Within r2SCAN+rVV10, the reaction Ru(EtCp)(NC4H4) → Ru(EtCp)* + NC4H4* (Ru(EtCp)(NC4H4) = (ethylcyclopentadienyl)(pyrrolyl)ruthenium) on bare (001) face of TiSi2 in the C54 structure (Strukturbericht notation) (1.57 nm² cell) (remark: the slab has a lower form) is found to have a d_TS(Ru–N) of the bond cleaved in the reaction of 2.85 Å, a Ru-C interatomic distance at the TS geometry (min. of 4 bonds broken in the reaction) of 3.51 Å, a longest of the 4 scissile Ru–C bond lengths in the TS geometry of 4.60 Å and a lower bound on the imaginary frequency of the transition state of 130 cm^-1. Within r2SCAN+rVV10, the reaction Ru(dmbd)(CO)3 → Ru(dmbd)(CO)2* + CO (Ru(dmbd)(CO)3 = tricarbonyl(2,3-dimethylbutadiene)ruthenium) on AlN(0001), with NH2 on three in four of the top Al atoms and NH3 on the rest (1.00 nm² cell) (remark: the polar slab has an unscreened field; the saddle may be that of another motion) is found to have a d_TS(Ru–N) of the bond formed in the reaction of 3.39 Å, a d_TS(Ru–C) of the bond cleaved in the reaction of 3.26 Å, a lower bound on the imaginary frequency of the transition state of 43 cm^-1 and a zero-point correction to the activation energy measured from the separated reactants of -0.06 eV.